Within r²SCAN+rVV10, the Pca21-HfO2 90° domain wall (head-to-tail, (011) plane) (a twin that exchanges b and c, by the operation (a,c,b)) (remark: not checked against measurements) is found to have a wall energy of 348.8 mJ/m², a barrier for the whole wall to move one step (with oxygen staying in its cation tetrahedron) of 14.9 mJ/m², a field that removes the barrier for the whole wall to move at 0 K (with oxygen staying in its cation tetrahedron) of 1.3 MV/cm, a change in polarization across the wall (with oxygen staying in its cation tetrahedron) of 76.6 μC/cm² and an expansion across the wall of 10 pm. Within r²SCAN+rVV10, the 180° domain wall on (31-40) in wurtzite AlN (an IDB* with a kink every 3½ cells, whose step moves those kinks, at -1% biaxial strain across the polar axis) (remark: not checked against measurements) is found to have a wall energy of 300 mJ/m², a barrier for the whole wall to move one step of 163.7 mJ/m², a field that removes the barrier for the whole wall to move at 0 K of 30 MV/cm and a change in polarization across the wall of 279.4 μC/cm². a 180° wall with an (110) wall plane in the polar o-phase (Pca2_1) of Hf0.5Zr0.5O2 (with the tetragonal pattern kept and the polar layers shifted by half a cell, cations ordered in planes that alternate along a) was studied in DFT-r2SCAN (remark: not checked against measurements), where its wall energy equals 362.9 mJ/m², its barrier for the whole wall to move one step (with oxygen staying in its cation tetrahedron) equals 23.4 mJ/m² and its change in polarization across the wall (with oxygen staying in its cation tetrahedron) equals 103.9 μC/cm². the (10-10) 180° domain wall in wurtzite GaN (IDB* zigzag inversion domain boundary, -4% biaxial strain perpendicular to the c axis) was studied in DFT-r2SCAN (remark: not checked against measurements), where its wall energy equals 398.2 mJ/m², its barrier for the whole wall to move one step equals 782.0 mJ/m² and its change in polarization across the wall equals 302.3 μC/cm². a 180° wall with an (010) wall plane in the polar o-phase (Pca2_1) of ZrO2 (with the tetragonal pattern reversed and the polar layers shifted by half a cell, strained across the polar axis by -3% along a and 0% along b) was studied in HSE06 on r²SCAN+rVV10 geometries (remark: not checked against measurements), where its wall energy equals 321.2 mJ/m². the (11-20) 180° domain wall in wurtzite ZnSe (armchair inversion domain boundary) was studied in DFT-PBEsol (remark: not checked against measurements), where its wall energy equals 159 mJ/m², its barrier for the whole wall to move one step equals 129.1 mJ/m² and its change in polarization across the wall equals 116.8 μC/cm². Within HSE06 on r²SCAN+rVV10 geometries, the (11-20) 180° domain wall in wurtzite BeO (armchair inversion domain boundary) (remark: not checked against measurements) is found to have a wall energy of 236.9 mJ/m² and a barrier for the whole wall to move one step of 296.6 mJ/m². Within HSE06 on r²SCAN+rVV10 geometries, the (10-10) 180° domain wall in wurtzite ZnO (IDB* zigzag inversion domain boundary, +3% biaxial strain perpendicular to the c axis) (remark: not checked against measurements) is found to have a wall energy of 120.6 mJ/m² and a barrier for the whole wall to move one step of 150.1 mJ/m².